Calculated properties

Task: estimate the LDA result for the distrontium nitride(11-20) surface (R-3m) (5.7 Å thick film).
Answer: average DOS within approximately ±0.2 eV of the Fermi level 0.628 states/eV per atom

Task: estimate the WC result for the W2Mo3(100) surface (C2/m) (19.4 Å thick film).
Answer: average DOS within approximately ±0.2 eV of the Fermi level 0.676 states/eV per atom

Task: estimate the PBE result for Zr3TiN2 (Amm2).
Answer: average DOS within approximately ±0.2 eV of the Fermi level 0.522 states/eV per atom, shear modulus (VRH average) 92.13 GPa and VRH-averaged elastic modulus E 235.9 GPa

Task: estimate the PBEsol result for the tricobalt tetraselenide(001) surface (C2/m) (15.8 Å thick film).
Answer: average DOS within approximately ±0.2 eV of the Fermi level 0.831 states/eV per atom, electron spin polarization in an energy window around EF -6.15 % and maximum local spin moment 0.537 μ_B

Q: What does PBE give for the Pd4Co2Si3(010) surface (Amm2) (5.2 Å thick film)?
A: The average DOS within approximately ±0.2 eV of the Fermi level is 0.707 states/eV per atom, the electron spin polarization in an energy window around EF is -56.66 % and the maximum local spin moment is 0.923 μ_B.

Task: estimate the LDA (VWN) result for a nanosheet of 2H-tantalum disulphide (3-layer slab).
Answer: average DOS within approximately ±0.2 eV of the Fermi level 0.744 states/eV per atom

Q: What does PBE give for the (110) surface of Ta (Im-3m) (11.6 Å film)?
A: The average DOS within approximately ±0.2 eV of the Fermi level is 1.359 states/eV per atom.

Q: What does PBE give for the HfW2TiO8(010) surface (Cmmm) (3.4 Å thick film)?
A: The average DOS within approximately ±0.2 eV of the Fermi level is 0.617 states/eV per atom.

Q: What does PBEsol give for the MnZnO2(11-20) surface (P-6m2) (3.6 Å thick film) (remark: not the ground state)?
A: The average DOS within approximately ±0.2 eV of the Fermi level is 0.175 states/eV per atom, the electron spin polarization in an energy window around EF is 49.09 % and the maximum local spin moment is 4.221 μ_B.

Q: What does MS2 give for a sheet of ReSTe (P63mc) (1 layer)?
A: The average DOS within approximately ±0.2 eV of the Fermi level is 0.736 states/eV per atom.

Task: estimate the vdW-DF-cx result for a film with its surfaces parallel to the (101) planes of RuNiSi4 (around 13 Å thick, {111} surface in the parent cubic setting).
Answer: average DOS within approximately ±0.2 eV of the Fermi level 0.326 states/eV per atom

Q: What does PBE give for PdNiGe2 (Pmn21)?
A: The average DOS within approximately ±0.2 eV of the Fermi level is 0.331 states/eV per atom.

Q: What does LDA give for the PtNiSi2(100) surface (Pmn21) (3.5 Å thick film)?
A: The average DOS within approximately ±0.2 eV of the Fermi level is 0.733 states/eV per atom.

Task: estimate the LDA result for a nanosheet of CoCrS2Br2 (Pmm2) (2-layer slab) (remark: doubtful).
Answer: average DOS within approximately ±0.2 eV of the Fermi level 0.279 states/eV per atom and electron spin polarization in an energy window around EF 18.01 %

Task: estimate the PBEsol result for the (100) surface of Mo4Re (C2/m) (6.4 Å film).
Answer: average DOS within approximately ±0.2 eV of the Fermi level 1.241 states/eV per atom

Q: What does LDA give for the NiAsP(010) surface (Pca21) (16.7 Å thick film) (remark: doubtful)?
A: The average DOS within approximately ±0.2 eV of the Fermi level is 0.174 states/eV per atom.

Q: What does LDA give for FeCo3 (P2/m)?
A: The average DOS within approximately ±0.2 eV of the Fermi level is 0.955 states/eV per atom, the electron spin polarization in an energy window around EF is -68.29 % and the maximum local spin moment is 2.599 μ_B.

Q: What does PBEsol give for the rock salt hafnium(III) nitride(001) surface (Fm-3m) (4.5 Å thick film)?
A: The average DOS within approximately ±0.2 eV of the Fermi level is 0.485 states/eV per atom.

Task: estimate the PBE result for the iron monoantimonide(11-20) surface (P63/mmc) (6.0 Å thick film).
Answer: average DOS within approximately ±0.2 eV of the Fermi level 1.473 states/eV per atom, electron spin polarization in an energy window around EF -58.89 % and maximum local spin moment 2.538 μ_B

Q: What does PBEsol give for a (100) film of TiIrO4 (about 10 Å thick ({110} on the underlying tetragonal axes), with Se for the outermost O)?
A: The average DOS within approximately ±0.2 eV of the Fermi level is 0.631 states/eV per atom.

Q: What does PBE give for the VAg3(111) surface (Pm-3m) (4.8 Å thick film)?
A: The average DOS within approximately ±0.2 eV of the Fermi level is 1.139 states/eV per atom, the electron spin polarization in an energy window around EF is 73.62 % and the maximum local spin moment is 2.716 μ_B.

Q: What does PBEsol give for Sn2GeSi (Cm)?
A: The average DOS within approximately ±0.2 eV of the Fermi level is 0.372 states/eV per atom and the mean magnitude of the group velocity on the Fermi surface is 9.321 10⁵ m/s.

Q: What does PBEsol give for the CaC2-type lutetium dicarbide(100) surface (I4/mmm) (5.3 Å thick film)?
A: The average DOS within approximately ±0.2 eV of the Fermi level is 0.313 states/eV per atom.

Task: estimate the LDA result for the Al2Ru(111) surface (Fm-3m) (13.3 Å thick film).
Answer: average DOS within approximately ±0.2 eV of the Fermi level 0.391 states/eV per atom

Task: estimate the revPBE result for zirconium(III) nitride (P63/mmc).
Answer: average DOS within approximately ±0.2 eV of the Fermi level 0.356 states/eV per atom and mean magnitude of the group velocity on the Fermi surface 4.747 10⁵ m/s

Q: What does WC give for a film with its surfaces parallel to the (100) planes of iridium ditelluride (approximately 10 Å thick, with Se on the outermost Te sites)?
A: The average DOS within approximately ±0.2 eV of the Fermi level is 0.679 states/eV per atom.

Q: What does rev-vdW-DF2 give for TiTaNbC3 (Imm2)?
A: The average DOS within approximately ±0.2 eV of the Fermi level is 0.326 states/eV per atom.

Q: What does PBE give for the FeCoNi(11-20) surface (P3m1) (10.0 Å thick film)?
A: The average DOS within approximately ±0.2 eV of the Fermi level is 0.941 states/eV per atom, the electron spin polarization in an energy window around EF is -66.06 % and the maximum local spin moment is 2.822 μ_B.

Q: What does PBE+D3(BJ) give for the (11-20) surface of SrCu2Ga (R-3m) (4.2 Å film)?
A: The average DOS within approximately ±0.2 eV of the Fermi level is 0.847 states/eV per atom.

Q: What does RPBE give for the yttrium nickel borocarbide(100) surface (I4/mmm) (3.5 Å thick film)?
A: The average DOS within approximately ±0.2 eV of the Fermi level is 0.516 states/eV per atom.

Task: estimate the PBE result for AuNiPdSn (P3m1).
Answer: average DOS within approximately ±0.2 eV of the Fermi level 0.500 states/eV per atom and mean magnitude of the group velocity on the Fermi surface 4.850 10⁵ m/s

Task: estimate the r2SCAN result for WNb (Cmmm).
Answer: average DOS within approximately ±0.2 eV of the Fermi level 0.664 states/eV per atom and mean magnitude of the group velocity on the Fermi surface 7.102 10⁵ m/s